DFT results

With r2SCAN+rVV10, we obtain for the band of the O-H stretch of hydrogen-bonded OH bonded to Si (the lower in wavenumber of 2 such; one mode per cell) at the reacting site before the step O-H* + SiH3(NiPr2) → O-SiH3* + HNiPr2 on amorphous SiO2 with 4.1 OH per nm² (1.5 nm² cell) (remark: such values missed their lab check in r2SCAN+rVV10; one small patch, and a learned potential made the glass) a harmonic wavenumber of 3516 cm-1 and a harmonic wavenumber with D in place of H of 2565 cm-1.
With rev-vdW-DF2, we obtain for the band of the bend of OH bonded to Ta (the highest in wavenumber of 3 such; one mode per cell) on amorphous Ta₂O₅ surface carrying 4.7 × 10¹⁴ OH/cm² (1.3 nm² surface cell) (remark: such values missed their lab check in r2SCAN+rVV10; one small patch, and a learned potential made the glass) a harmonic wavenumber of 853 cm-1.
Calculations on the band of the antisymmetric N-H stretch of hydrogen-bonded NH2 bonded to Si (one mode per cell) at the reacting site after the step Mo(CO)6 → Mo(CO)5* + CO on (0001) face of beta-Si₃N₄ carrying 6.0 NH₂ sites and 6.0 NH sites per nm² (1.5 nm² surface cell) with r2SCAN+rVV10 (remark: such values missed their lab check in r2SCAN+rVV10; the product may have lower forms) yield a harmonic wavenumber of 3611 cm-1 and a harmonic wavenumber with D in place of H of 2659 cm-1.
With ωB97X-D3(BJ), we obtain for gaseous XeF2⁺ (doublet, cation of: xenon difluoride) a harmonic wavenumber (mode 1 of 3 in ascending order) of 177 cm-1, a harmonic wavenumber (mode 2 of 3 in ascending order) of 540 cm-1 and a harmonic wavenumber (mode 3 of 3 in ascending order) of 582 cm-1.
Calculations on gaseous MoOF2⁺ (doublet, cation of: difluorooxomolybdenum) with ωB97X-D3(BJ) yield a harmonic wavenumber (mode 1 of 6 in ascending order) of 150 cm-1, a harmonic wavenumber (mode 2 of 6 in ascending order) of 223 cm-1, a harmonic wavenumber (mode 3 of 6 in ascending order) of 280 cm-1, a harmonic wavenumber (mode 4 of 6 in ascending order) of 779 cm-1, a harmonic wavenumber (mode 5 of 6 in ascending order) of 816 cm-1 and a harmonic wavenumber (mode 6 of 6 in ascending order) of 1183 cm-1.
Calculations on the band of the O-H stretch of OH bonded to Hf (one mode per cell) at the reacting site before the step O-H* + ZnEt2 → O-ZnEt* + C2H6 on hydroxylated monoclinic HfO₂(1̄11) with terminal and bridging OH densities of 2.3 and 2.3 nm⁻² respectively (1.3 nm² surface cell) with rev-vdW-DF2 (remark: such values missed their lab check in r2SCAN+rVV10) yield a harmonic wavenumber of 3684 cm-1.
With HSE06 at r2SCAN's lattice, we obtain for substitutional selenium paired with a hydrogen interstitial defect in silicon-I (charge 0, C3v symmetry, local vibrational mode: the highest of 2, mainly a stretch of Si-H) a harmonic wavenumber (64-site cell, one k-point) of 1928 cm-1.
Calculations on the band of the bend of OH bonded to three Al (the higher in wavenumber of 2 such; 5 modes per cell) on hydroxylated α-Al₂O₃(11̄02) surface with 4.1 terminal and 4.1 bridging OH groups per nm² (1.2 nm² surface cell) with rev-vdW-DF2 (remark: such values missed their lab check in r2SCAN+rVV10) yield a harmonic wavenumber (intensity-weighted mean) of 1239 cm-1.
Calculations on silicon incorporated on the gallium sublattice paired with a nitrogen self-interstitial in α-gallium nitride (charge 0, Cs symmetry, local vibrational mode: the highest of 11) with HSE06 at r2SCAN's lattice yield a harmonic wavenumber of 1201 cm-1.
Calculations on gaseous NiOBr⁺ (triplet, rearranged, cation of: bromooxonickel) with ωB97X-D3(BJ) yield a harmonic wavenumber (mode 1 of 3 in ascending order) of 86 cm-1, a harmonic wavenumber (mode 2 of 3 in ascending order) of 392 cm-1 and a harmonic wavenumber (mode 3 of 3 in ascending order) of 660 cm-1.
With HSE06 at r2SCAN's lattice, we obtain for phosphorus incorporated on the oxygen sublattice in monoclinic IGZO (No. 10) (Ga and Zn ordered in rows, charge +1, C1 but nearly Cs symmetry, local vibrational mode: the only one, mainly a stretch of O-P) (remark: its lab check passed, but had no case like this; the structure may be metastable in r2SCAN; may lie within the host's longitudinal optical band) a harmonic wavenumber of 758 cm-1.
With ωB97X-D3(BJ), we obtain for gaseous NbBr2⁺ (triplet, cation of: niobium dibromide) a harmonic wavenumber (mode 1 of 3 in ascending order) of 66 cm-1, a harmonic wavenumber (mode 2 of 3 in ascending order) of 334 cm-1 and a harmonic wavenumber (mode 3 of 3 in ascending order) of 378 cm-1.
With GGA-PBEsol, we obtain for the band of the skeletal bend at Mo bonded to Cl, two O and Si (mixed with the Mo-Cl stretch of Cl bonded to Mo; one mode per cell) at the reacting site after the step Si-H* + MoO2Cl2 → Si-MoO2Cl* + HCl on 4H-SiC(0001), with one H on each top Si atom (1.0 nm² cell) (remark: the product may have lower forms) a harmonic wavenumber of 338 cm-1.
With ωB97X-D3(BJ), we obtain for gaseous BiOF (name: fluorooxobismuth) a harmonic wavenumber (mode 1 of 3 in ascending order) of 220 cm-1, a harmonic wavenumber (mode 2 of 3 in ascending order) of 559 cm-1 and a harmonic wavenumber (mode 3 of 3 in ascending order) of 860 cm-1.
With RPBE at r2SCAN's lattice, we obtain for titanium incorporated on the hafnium sublattice paired with a hydrogen interstitial defect in tetragonal hafnium silicate (No. 141) (charge +1, C1 symmetry, local vibrational mode: the 3rd highest of 4, a bend or wag of H across its bond to O, in a phonon gap) (remark: its lab check passed, but had no case like this) a harmonic wavenumber of 769 cm-1.
With r2SCAN+rVV10, we obtain for the band of the scissor of NH2 bonded to Al (6 modes per cell) at the reacting site before the step N-H* + MoO2Cl2 → N-MoO2Cl* + HCl on saturated AlN(101̄0) with one Al–NH₂ bond per topmost Al and one N–H bond per topmost N (0.9 nm² surface cell) a harmonic wavenumber (intensity-weighted mean) of 1557 cm-1 and a harmonic wavenumber with D in place of H of 1151 cm-1.